Simulation summary

When Mn4Al5Cr3O16 (space group P2) is calculated with r2SCAN+U, the volume is 10 Å^3/atom.
We ran HSE06 on BiHf2TaO8 (space group P2) and found that its computed lowest direct bandgap is 4.70 eV.
When Li2OsVO6 (space group R3) (transition: Néel) is calculated with r2SCAN+U fit to orders, Monte Carlo, the Néel temperature T_N from a fit to the energies of magnetic orderings is 259 K.
We ran r2SCAN on U2Co2Sn (space group P4/mbm) and found that its largest atom-resolved magnetic moment is 1.85 μ_B, its saturation magnetization is 0.37 T and its absolute spin polarisation at the Fermi level is 26 %.